Compound & Space group & Theory & Plasma frequency [eV] & Rms Fermi velocity [×10⁵ m/s] & Resistivity times mean free path [×10⁻¹⁶ Ω m²] & Spin polarisation of current [%] \\
\hline
NbNi4Zn & F-43m & r²SCAN & 3.22 & 2.61 & 13.1 & 20 \\